According to rSCAN, Al3PAsSb in #156 has a theoretical Eg of 0.9 eV.